First-principles data

a Si dangling bond (backed by three N) near the interface of SiO2 on Si3N4 (model 2) (2.3 Å into the amorphous Si3N4 from interface 1) was studied in HISS (remark: one site in one model; shallow levels aren't counted), where its equilibrium charge state for EF = E_VBM of a-Si3N4 equals 1 e and its equilibrium charge state at EF = EC in a-Si3N4 equals -1 e.